[DFT (r2SCAN)] orthorhombic PdSi in #62, Cl at a vacancy of Si near Si on Pd's site (remark: not checked against measurements): formation energy relative to that of off-center Cl on Pd's site = -0.60 eV